tetragonal CuPt8 (I4/mmm), Ni dopant on a Pt site (next to 2 Cu and 10 Pt), 12.5% Ni
functional: rev-vdW-DF2
DOS within ~0.4 eV of E_F: 1.416 states/eV per atom
near-E_F spin polarization: -4.37 %
maximum local spin moment: 0.222 μ_B

hexagonal Ir6HfSi4 (P-6m2), neutral Si monovacancy (6-fold site), 33-atom cell
functional: PBEsol
DOS within ~0.4 eV of E_F: 0.388 states/eV per atom